First-principles data

KAgCeBr6 [P-31c] | r2SCAN+rVV10 | mean Bader charge (K) 0.85 e | mean Bader charge (Ag) 0.57 e | mean Bader charge (Ce) 2.07 e | mean Bader charge (Br) -0.58 e
Rb2Mo3As3 [P-6m2] | r2SCAN+rVV10 | mean Bader charge (Rb) 0.75 e | mean Bader charge (Mo) 0.53 e | mean Bader charge (As) -1.03 e
Mg$_{14}$CoCrO$_{16}$ [Pmmm] | r2SCAN+U | mean Bader charge (Mg) 1.74 e | mean Bader charge (Co) 0.93 e | mean Bader charge (Cr) 1.67 e | mean Bader charge (O) -1.69 e
NiIr [C2/m] | r2SCAN | mean Bader charge (Ni) 0.29 e | mean Bader charge (Ir) -0.29 e
KEuVSe$_{4}$ [P2$_{1}$/m] | r2SCAN+rVV10 | mean Bader charge (K) 0.83 e | mean Bader charge (Eu) 1.54 e | mean Bader charge (V) 1.41 e | mean Bader charge (Se) -0.95 e
ScZn$_{4}$Ga [P6/mmm] | r2SCAN | mean Bader charge (Sc) 1.46 e | mean Bader charge (Zn) -0.31 e | mean Bader charge (Ga) -0.21 e
Na6OsO6 [R-3] | r2SCAN | mean Bader charge (Na) 0.86 e | mean Bader charge (Os) 2.50 e | mean Bader charge (O) -1.27 e
CsZnPS$_{4}$ [P2$_{1}$/m] | r2SCAN+rVV10 | mean Bader charge (Cs) 0.85 e | mean Bader charge (Zn) 0.97 e | mean Bader charge (P) 1.56 e | mean Bader charge (S) -0.85 e